[r2SCAN+SOC] YLa₅Sb₆ [C2/m, #12], neutral Cuᵢ, 36-atom host supercell: mean density of states in a window of roughly ±0.4 eV centred on E_F = 0.149 states/eV per atom